Simulation summary

Crystal; Space group; Method; Remark; Result
K2LiPuBr6; P21/c; r2SCAN+U; -; "Li quadrupolar coupling magnitude 0.014 MHz; highest pure quadrupole resonance frequency of lithium 0.007 MHz"
monoclinic NiTaHfSi₂; C2/m, No. 12; r2SCAN; -; "density of states at the Fermi energy including spin-orbit interaction 0.44 per eV per atom; cohesive energy with SOC 6.26 eV/atom"
orthorhombic AlScSr₂Se₅; Cmc2₁, No. 36; r2SCAN+rVV10; -; atomic volume 25.6 Å³/atom
orthorhombic Ir₃Hf₅Y₂; Cmc2₁, No. 36; r2SCAN; -; "mean Bader atomic volume of yttrium 16.3 Å3; mean Bader atomic volume of hafnium 17.0 Å3; mean Bader atomic volume of iridium 32.5 Å3"
cubic Zn₇W; Fm3̄m, No. 225; r2SCAN; metallic, and in good metals electrons carry most of the heat; "Wiedemann–Franz electronic thermal conductivity at 300 K 55 W/(m K); K/μ 2.17; vl 4.64 km/s; shear sound velocity 2.48 km/s; average elastic wave velocity vm 2.77 km/s; Debye temperature θD 339 K; minimum lattice contribution to the thermal conductivity 0.91 W/(m K)"
hexagonal Ru₃Sc₃BP₂; P6̄2m, No. 189; r2SCAN; -; "ε″ (interband, 3 eV) 18; ε″ (interband, 5 eV) 10"
Ag3Sc3ZrS8; R-3m; r2SCAN; -; "hole effective mass mh* in the (001) plane 0.80 mₑ; hole eff. mass (c direction) 0.64 mₑ"
TiH2S; R3m; HSE06; -; calculated E_gap 0.00 eV
orthorhombic C₅H₄O₂; Pna2₁, No. 33; r2SCAN+rVV10; -; energy offset between the first and second valence bands 0.00 eV
cubic RhNiHfMg; F4̄3m, No. 216; r2SCAN; -; "density of states at the Fermi energy including spin-orbit interaction 0.62 per eV per atom; cohesive energy with SOC 4.97 eV/atom"
tetragonal PdTa; P4/nmm, No. 129; r2SCAN; -; "λ at the reflectance dip 610 nm; reflectance at the dip minimum 52 %"
triclinic CoFr₃F₆; P1̄, No. 2; r2SCAN+U; -; calculated E_gap 2.57 eV